Computed values

With r²SCAN+rVV10, we obtain for the reaction Mo(CO)6 → Mo(CO)5* + CO* at a full inhibitor layer of CF3COOH (bound by CF3COOH → C2O2F3* + ½ H2; 5.6 per nm²), less one molecule per cell, on clean TiN (100) facet (1.78 nm² supercell) (remark: not checked against measurements; from a constrained structure, not a true saddle) an apparent barrier (transition state vs. separated reactants) of 0.07 eV, a surface reaction barrier starting from the adsorbed state of 0.82 eV and an inhibitor-induced shift in transition-state energy (inhibited minus uninhibited surface, each at its best site) of 1.15 eV.
Calculations on the initial uptake of RuO4 with no inhibitor on Si0.5Ge0.5(100)-(2×1), with one H on each dimer atom versus amorphous SiO2 with 4.1 OH per nm² (precursor at 10 Pa) with transition-state theory on optB88-vdW//r²SCAN+rVV10 (no better than guessing on published processes) (remark: r2SCAN+rVV10 missed its lab check on sticking probabilities; first steps on ideal surfaces, not a film's selectivity; one patch of a glass that a learned potential made; the limits are for a further step that takes 1 s or no time; the slab has a lower form; this approach missed its lab check on selectivity) yield a low end of the range for log10 of the rate of uptake on H-capped SiGe normalised to that on SiO2 at 150 °C of 10.1, a low end of the range for log10 of the rate of uptake on H-capped SiGe normalised to that on SiO2 at 250 °C of 9.0, a low end of the range for log10 of the rate of uptake on H-capped SiGe normalised to that on SiO2 at 350 °C of 8.1, an upper bound on the difference in log10 uptake rate at 150 °C (H-terminated SiGe minus SiO2) of 22.2, an upper bound on the difference in log10 uptake rate at 250 °C (H-terminated SiGe minus SiO2) of 21.0 and an upper bound on the difference in log10 uptake rate at 350 °C (H-terminated SiGe minus SiO2) of 20.1.
With ωB97M-V//r²SCAN+rVV10, we obtain for RuO4 adsorbed on (101) face of α-cristobalite (SiO2) bearing 4.9 chlorine atoms per square nanometer (1.63 nm² supercell) (remark: not checked against measurements) an adsorption energy of the intact molecule, negative when bound of -0.39 eV.
With RPBE//r²SCAN+rVV10, we obtain for the reaction pyridine → C5H4N* + H* (by C-H scission, on the surface's metal atoms) on bare cubic TaN(100), distorted (1.54 nm² cell) (remark: not checked against measurements; a structure isn't fully relaxed; its electronic state is in doubt; the ideal slab's distortion is peculiar to this cell) an adsorbed-product state energy with respect to the isolated reactants (with annealing of the surface) of -1.25 eV.